First-principles data

## a free-standing (001) film of 12 cation layers cut from polar orthorhombic (Pca21) Hf0.5Zr0.5O2, polar axis c, Hf and Zr in alternate planes, with 1 × (F⁻ added on the positive face and O replaced by F on the negative face) per 26 Å² cell
r2SCAN+rVV10 results
remark: not checked against measurements; the k-mesh can miss a band edge
IE (positive polar face): 6.85 eV
ionization energy (IE) at the face with negative polarization charge: 7.31 eV
E_vac − E_CBM at the positive polar face: 2.68 eV
P− surface electron affinity: 3.14 eV
computed E_g (counting any surface states): 4.2 eV

## free-standing (111) slab of monoclinic (P21/c) ZrO2 with 5 cation layers, bare
r2SCAN+rVV10 results
remark: the same calculation in HSE06 missed its lab check; the k-mesh can miss a band edge
depth of the bulk valence band maximum below the average of the two surface vacuum levels: 7.20 eV

## a free-standing (-101) film of 8 cation layers cut from monoclinic (P21/c) HfO2, with 2 × (O replaced by 2 F) on each face per 35 Å² cell
one-shot HSE06 on r2SCAN+rVV10 orbitals and geometries results
remark: this method missed its lab check; the k-mesh can miss a band edge
depth of the bulk valence band maximum below the average of the two surface vacuum levels: 10.01 eV

## freestanding anatase (I41/amd) TiO2 (101) slab with 4 cation layers, 2×1 cell, with 2 × (O added as a peroxide) on each face per 39 Å² cell
r2SCAN+rVV10 results
remark: the same calculation in HSE06 missed its lab check; the k-mesh can miss a band edge
depth of the bulk valence band maximum below the average of the two surface vacuum levels: 7.69 eV